PBEsol on HSE06 geometries gives the V_O–Ga_Hf complex in ordered Hf0.5Zr0.5O2 (space group Pc) (polar orthorhombic phase, Hf and Zr in alternate (001) planes, charge 0, spin 1/2, on the O site with 2 Hf and 1 Zr at a mean 2.11 Å, about C1 symmetry, nucleus: Zr with 6 O at 2.01 to 2.19 Å, 3.98 Å from the atom with the most spin) (remark: this charge is never the stable one) a quadrupole interaction constant eQV_zz/h for zirconium-91 of -71.5 MHz and a Voronoi spin population of the atom of 0.072 electrons. r²SCAN on HSE06 geometries predicts that the Ta_Zr–Ga_Zr complex in baddeleyite (zirconium(IV) oxide) (charge +1, spin 1/2, about C1 symmetry, nucleus: Zr with 7 O at 2.04 to 2.30 Å, 2.3 Å from the atom with the most spin) (remark: a lower, rearranged state exists) has a quadrupole interaction constant eQV_zz/h for zirconium-91 of -27.7 MHz and a Voronoi spin population of the atom of -0.012 electrons.